Simulation summary

Compound & Space group & Method & ⟨d$_{NN}$⟩ (Se site, 4-fold coordination) [Å] \\
\hline
Zn$_4$Se$_3$O & Cm & DFT-PBEsol & 2.425 \\
ordered Mg$_{0.25}$Hg$_{0.75}$Se & Pm & DFT-r2SCAN & 2.655 \\
MgZnSe2 & Cm & DFT-PBEsol & 2.509 \\
CdHgZnSe$_3$ (cadmium mercury zinc selenide) & Cm & DFT-r2SCAN & 2.598 \\
ordered Mg$_{0.25}$Cd$_{0.25}$Zn$_{0.5}$Se & Pm & DFT-PBE & 2.563 \\
ordered Cd$_{0.8}$Hg$_{0.2}$Se & Cm & DFT-PBEsol & 2.642 \\
CdZn$_2$SeTe$_2$ & Cm & DFT-r2SCAN & 2.540 \\
MgZn5Se6 & Cm & DFT-PBE & 2.505 \\
ordered Mg$_{0.25}$Zn$_{0.75}$Se & Cm & DFT-PBE & 2.515 \\